formula; space group; system; theory; CBM depth below vacuum [eV]
Ruddlesden-Popper Sr2SnO4; I4/mmm; (001) surface, ending in O over Sr, from the bulk band edges; hybrid DFT (HSE06); 0.81